crystalline NiPt–a-ZrO2 interface by r2SCAN with HSE06 band edges (remark: a learned potential made the glass; doubtful) → Schottky barrier Φp 3.093 eV
Cs2HgO2(101) [I4/mmm]/Bi2O2Se(103) [I4/mmm] heterointerface by r2SCAN+rVV10 with HSE06 band edges → valence band offset Ev(Cs2HgO2) − Ev(Bi2O2Se) -1.49 eV
Pd2Si(11-21) [P-62m] on an AgGaTe2(110) [I-42d] substrate by r2SCAN+rVV10 with HSE06 band edges (remark: this method failed a lab check: a barrier's change between two metals on one substrate) → Schottky barrier Φn 0.51 eV, Schottky barrier Φp 0.55 eV
film of Cu2ZnGeS4(001) [I-42m] on ZnGeN2(010) [Pna2_1] by r2SCAN+rVV10 → work of separation W_sep 1.30 J m⁻², shortest interatomic distance across the interface 1.90 Å, interface dipole barrier -0.80 eV
interface of Hg0.625Cd0.375S0.125Se0.875 with Zn0.625Mg0.375Se0.25Te0.75 on a (001) GaSb substrate by HSE06 + SOC → conduction band offset Ec(Zn0.625Mg0.375Se0.25Te0.75) − Ec(Hg0.625Cd0.375S0.125Se0.875) 1.840 eV, valence band offset Ev(Hg0.625Cd0.375S0.125Se0.875) − Ev(Zn0.625Mg0.375Se0.25Te0.75) -0.078 eV, theoretical energy gap of Hg0.625Cd0.375S0.125Se0.875 0.367 eV, theoretical energy gap of Zn0.625Mg0.375Se0.25Te0.75 2.128 eV
crystalline NbTi–a-Al2O3 interface by r2SCAN with HSE06 band edges (remark: a learned potential made the glass; doubtful) → Schottky barrier Φp 4.342 eV
Ta2B on AlAs(001) by r2SCAN → areal energy density of the interface 1.48 J m⁻²
TaPd3 on Ge(100) by r2SCAN with HSE06 band edges (remark: this method failed its lab check) → Schottky barrier Φn 0.55 eV, Schottky barrier Φp 0.10 eV